Computed values

| Crystal | Symmetry | Theory | Incompressibility [GPa] |
|---|---|---|---|
| WZr5 | C2/m, monoclinic | MACE-MPA-0 (machine-learned potential) | 97 |
| ordered Si2.5Ge1.5C | R3m, rhombohedral | GGA-PBEsol | 95 |